Computed values

Task: estimate the r²SCAN result for the recoil ejection of AlCl2 from the surface of initially adsorbate-free Al(111) slab with Cl added at an areal density of 10.9 nm⁻² (kick along the outward normal to the group AlCl2 as a whole, which has 2 Al-Cl bonds to the surface and whose Al lies 1.96 Å below the highest atom, 0.83 nm² cell at 0 K).
Answer: mean aluminum-chlorine bond length to the surface before the kick 2.21 Å, mean Al-Cl bond length within the group before the kick 2.09 Å, total Bader charge of the group before recoil 0.78 e, net atomic charge from Bader analysis of the Al atom about to be kicked 2.37 e and mean partial charge from Bader analysis on the chlorine attached to it before momentum transfer -0.84 e